First-principles data

An interstitial hydrogen atom (H_i) in cubic aluminum monophosphide (charge state -1) was studied in r2SCAN meta-GGA, where its interatomic distance r between H and its 2nd–5th closest P atoms equals 2.81 Å, its H–P stretching force constant for the 2nd to 5th nearest P atoms equals 1.3 eV/Å², its interatomic distance r(H–P) to the 6th closest P atom equals 2.95 Å and its bond-stretching force constant k between H and its 6th closest P atom equals 0.7 eV/Å².